Compound; Case; Method; Remark; Result
Si₅₂N₅₆H₁₆ supercell representing Si-rich amorphous SiN:H with 13 at% H; reaction Si-Si + NH3 → Si-NH2 + H-Si of one molecule with one Si-Si bond, at one 2.6 Å bond picked for a low transition state, with the attacked Si bonded to 2 N and 2 Si, and the leaving Si to 1 N and 3 Si at angles of 109°, 112° and 126° to the bond, at the transition state; r2SCAN+rVV10; "the glass is a bond-switching model; a higher saddle may lie on the way"; "wavenumber of the imaginary mode with the remaining glass immobilised 1141 cm⁻¹; separation between the attacked Si and the departing Si 3.22 Å; interatomic distance from the attacked Si center to the N of the reacting molecule 1.83 Å; d(N_molecule–H_transferred) 1.27 Å; d(Si_leaving–H_transferred) 1.76 Å"
amorphous oxide of Ga and Zn in the atomic ratio 2:1; "O atom (bonded to 2 Ga and 1 Zn; 3.29 Å from the defect) at an O vacancy holding two H (charge 0; as two H on metals; the missing O was bonded to 3 Ga; nearest metals Ga at 1.8 Å, Ga at 2.1 Å, Ga at 2.2 Å, Zn at 3.4 Å and Ga at 3.5 Å)"; LAK on r2SCAN geometries; "such values missed their lab check; a learned potential made the glass"; oxygen-17 quadrupolar coupling C_Q 4.98 MHz
Ni→Al substitution (Ni in place of Al) at the Σ3 (112)[11̄0] symmetric tilt GB in CsCl-structure RhAl; one impurity atom per 0.87 nm²; DFT-PBEsol; not checked against measurements; energy change on moving the solute from a substitutional site in bulk RhAl to the most stable segregation site -0.26 eV
surface reaction CH₃OH(ad) → CH₃O(ad) + H(ad) on ethylbenzene-modified Ru(101̄5) (1.8 molecules nm⁻²); 1.69 nm² cell, PhEt: ethylbenzene; harmonic transition-state theory on rev-vdW-DF2; "this method missed its lab check on clean surfaces' barriers; any barrier to entering the layer is left out"; base-10 logarithm of the reaction probability per incident gas molecule at 300 °C, if not blocked by the layer -0.2
hydroxylated α-cristobalite SiO₂(101) (single silanols, 4.9 OH/nm²); "band of the rock of CH2 bonded to C and N (mixed with the rock of CH3 bonded to C; one mode per cell) at the reacting site before the step O-Hf(NEtMe)(OH)2* + H2O → O-Hf(OH)3* + HNEtMe (earlier: Hf(NEtMe)4 binds at O-H and loses NEtMe as HNEtMe, then H2O replaces the grafted group's NEtMe with OH, releasing HNEtMe (twice)), slab model with a cell area of 1.6 nm²"; r2SCAN+rVV10; -; weight of the assigned motion in the band 46 %
second TS in the aqueous Al-O bond-breaking reaction between H₃PO₄ and the AlF₂(H₂O)-OAl(OH)₂(H₂O) cluster model of Al₂O₃; "3 further explicit waters, etchant at 1 mol/L, a path on which the metal first binds the new group; at this point: Al-O breaks"; B3LYP-D4/C-PCM; -; magnitude of the imaginary wavenumber 67 cm⁻¹
amorphous oxide of In and Ga in the atomic ratio 1:5; "Ga atom (with a share of the trapped electrons; neighbours O at 1.88, 1.92 and 1.97 Å; nearest metal In at 2.64 Å; 1.49 Å from the defect) at an O vacancy (charge 0; the missing O was bonded to 1 In and 2 Ga; nearest metals In at 1.4 Å, Ga at 1.5 Å, Ga at 2.5 Å, In at 3.4 Å and Ga at 3.6 Å)"; LAK on r2SCAN geometries; "such values missed their lab check; a learned potential made the glass"; "⁷¹Ga C_Q -14.7 MHz; ηQ 0.38"
polar orthorhombic (Pca21) ZrO₂ with Sn on 6.25% of the cation sites; (001) film, -2% biaxial strain, Zr₃₀Sn₂O₆₄ SQS cell, single domain, axis 1 = long axis, axis 3 ∥ P (fluorite reference); DFT-PBEsol; not checked against measurements; "piezoelectric modulus e33 -1.05 C m⁻²; piezoelectric modulus e31 -1.10 C m⁻²; piezoelectric modulus e32 -1.91 C m⁻²; piezoelectric modulus e15 -0.11 C m⁻²; piezoelectric modulus e24 0.82 C m⁻²"